First-principles data

At the PBEsol ΔSCF on r2SCAN+rVV10 geometries level, a surface Hf atom (bonded to 6 O, and to F of the adsorbate; 3.7 Å below the adsorbate-free surface's top heavy atom) beside intact adsorbed MoF6 on amorphous HfO2 surface with F at an areal density of 6.7 atoms/nm² (coverage 0.84 × 10¹⁴ cm⁻²) (remark: its lab check passed, but had no case like this; one small patch, and a learned potential made the glass; the surface is metastable, as it has a lower form; its calibration, in a metal, may not carry over; a bond of the surface opens; less sure for a transition metal in a compound) shows a core-level Hf 4f7/2 binding energy (from the vacuum level of the adsorbate-free surface, calibrated to one measured line) of 21.82 eV.
According to r2SCAN ΔSCF on r2SCAN+rVV10 geometries, a Hf atom (in C9H24HfN3; bonded to 3 N, and to 3 O of the surface) of the adsorbed product of the step O-H* + Hf(NEtMe)4 → O-Hf(NEtMe)3* + HNEtMe on hydroxyl-covered m-ZrO2(-111) with terminal OH at 2.3/nm², bridging OH at 2.3/nm² and H2O at 2.3/nm² (coverage 0.75 × 10¹⁴ cm⁻²) (remark: its lab check passed, but had no case like this; its calibration, in a metal, may not carry over; the product may have lower forms; less sure for a transition metal in a compound) has a core-level Hf 4f7/2 binding energy (from the vacuum level of the adsorbate-free surface, calibrated to one measured line) of 20.50 eV.